DFT results

In4N3P [Cm] by DFT-PBEsol → heat of formation 0.1 eV atom⁻¹
Sc$_{2}$O$_{2}$S [P$\bar{3}$m1] by DFT-r2SCAN → heat of formation -3.4 eV atom⁻¹ [experimental value: Sc2O2S (hexagonal, P63/mmc): formation enthalpy -1828 kJ/mol, or -3.789 eV/atom (298 K)]
Mg$_{4}$ZrAg [P4/mmm] by DFT-HSE06 (remark: doubtful: it includes the strain energy of another functional's geometry) → heat of formation -0.1 eV atom⁻¹
KRhS$_{2}$ [R$\bar{3}$m] by MS2 (remark: doubtful: it includes the strain energy of another functional's geometry) → heat of formation -0.9 eV atom⁻¹